Simulation summary

At the r2SCAN+rVV10 level, C9H10HoNO9 [P-1] shows a nearest neighbours (Ho–O) of 2.24 Å.